Computed values

- monoclinic ZrO2 (P21/c), Mg on Zr's site next to Ta on Zr's site, charge -2, spin 1/2, about C1 symmetry, nucleus: Zr with 7 O at 2.07 to 2.26 Å, 3.47 Å from the atom with the most spin: PBEsol on HSE06 geometries (remark: not checked against measurements) ⁹¹Zr nuclear quadrupole coupling constant (NQCC) -21.5 MHz
- RuCl2(CO)3(a) → RuCl(CO)3(a) + Cl(a) on the Ru(0001) surface with a preadsorbed chlorine density of 3.9 atoms/nm², surface cell area 1.02 nm²: harmonic transition-state theory on RPBE//rev-vdW-DF2 (remark: any barrier to entering the layer is left out; may be too fast, as any rise to the separated fragments isn't counted) log₁₀ of the reaction probability per gas-surface collision at 300 °C, without blocking by the layer 0.0